Cs$_2$EuF$_5$ (space group C2/m, No. 12) by r2SCAN meta-GGA -> formation energy per atom -3.46 eV atom⁻¹
La3Pd4Ga4 (space group Immm) by r2SCAN meta-GGA -> energy width ΔE of the hyperbolic window 0.00 eV, average interband contribution to Im(ε) in the 800–2500 nm range 38